DFT results

Compound & Case & Theory & Minimum Ag–S interatomic distance in charge state +1 [angstrom] & Displacement of Ag from the lattice site in charge state +1 [angstrom] & Minimum Ag–S interatomic distance in charge state 0 [angstrom] & Displacement of Ag from the lattice site in charge state 0 [angstrom] & Minimum Ag–S interatomic distance in charge state -1 [angstrom] & Displacement of Ag from the lattice site in charge state -1 [angstrom] \\
\hline
sphalerite (zinc sulfide) & Ag replacing Zn & HSE06 & 2.42 & 0.04 & 2.44 & 0.02 & 2.44 & 0.07 \\